marcasite-type OsSb<sub>2</sub>(010)/rhombohedral NaHoS<sub>2</sub>(10-14)
functional: r2SCAN+rVV10 with HSE06 band edges
remark: 4f levels left out
valence-band edge of OsSb<sub>2</sub> above that of NaHoS<sub>2</sub>: 0.587 eV
conduction-band edge of OsSb<sub>2</sub> above that of NaHoS<sub>2</sub>: -1.64 eV

junction between Ge and GaAs<sub>0.3125</sub>P<sub>0.625</sub>Sb<sub>0.0625</sub>, strained to Ge (110)
functional: HSE06 + SOC
remark: this method failed a lab check: barrier for electrons
conduction-band edge of GaAs<sub>0.3125</sub>P<sub>0.625</sub>Sb<sub>0.0625</sub> above that of Ge: 0.184 eV